{"formula": "O vacancy with added F near the interface of Al2O3 on Al0.25Ga0.75N(0001)", "case": "0.8 Å into amorphous Al2O3 from interface 1 (Ga face, (0001), of Al0.25Ga0.75N)", "xc": "HSE06", "remark": "one site in one model; shallow levels aren't counted", "charge state stable throughout the band gap of Al0.25Ga0.75N [e]": 1}